{"formula": "GaPt₂Sc₃", "sg": "P4/mmm", "xc": "r²SCAN", "states at Fermi level with spin-orbit coupling [per eV per atom]": 0.46}
{"formula": "Al₂Cu₂Co₂TiHf", "sg": "P4̄m2", "xc": "r²SCAN", "states at Fermi level with spin-orbit coupling [per eV per atom]": 0.35, "cohesive energy with spin-orbit coupling [eV/atom]": 4.77}
{"formula": "SnAu₂Sr₃", "sg": "P4/mmm", "xc": "r²SCAN", "states at Fermi level with spin-orbit coupling [per eV per atom]": 0.56}
{"formula": "Cu₂PtIr₃B₃", "sg": "Amm2", "xc": "r²SCAN", "states at Fermi level with spin-orbit coupling [per eV per atom]": 0.23, "cohesive energy with spin-orbit coupling [eV/atom]": 5.80}